First-principles data

langasite-type Sr3Al3NbSi2O14, conduction electrons; HSE06 + spin-orbit coupling (remark: The electrons are so heavy that they may hop rather than move in bands, which the calculation assumes); peak thermoelectric power factor per relaxation time at 300 K 16 ×10¹⁰ W/(m K² s); peak thermoelectric power factor per relaxation time at 600 K 14 ×10¹⁰ W/(m K² s); peak thermoelectric power factor per relaxation time at 900 K 12 ×10¹⁰ W/(m K² s)
beta-ReCl4; r2SCAN+rVV10; rms atomic displacement of rhenium per Cartesian direction at 298 K 0.108 angstrom; rms atomic displacement of chlorine per Cartesian direction at 298 K 0.142 angstrom
orthorhombic Ni4Nb2O9 (space group Pbcn), O 1s XPS peak, reference: IrO2, in space group 136; r2SCAN meta-GGA; binding energy EB (E_VBM = 0) 529.10 eV; chemical shift of the core level -0.90 eV; initial-state term of the binding energy shift ΔEB -2.01 eV; core-hole screening contribution to the binding energy shift 1.11 eV
trigonal ZnRe2O8 (space group P-3m1); r2SCAN+rVV10 (remark: has imaginary modes; without LO-TO splitting); top zone-centre optical mode 1051 cm⁻¹